1. trigonal AgAlS2 (silver aluminum disulfide) (P3m1, No. 156), missing S atom: DD-RSH-CAM (remark: further charges may be stable; The perfect crystal gains by a distortion that a defect or a carrier set off in another calculation, so it is probably unstable at 0 K, and these numbers are for the undistorted form) (2+/0) transition level above the valence band 1.99 eV, (2+/0) transition level below the conduction band 1.11 eV
2. tetragonal BeZn4S5 (I-4m2, No. 119), H interstitial defect: r²SCAN with HSE06 band edges (+/-) transition level above the valence band 2.17 eV, (+/-) transition level below the conduction band 1.59 eV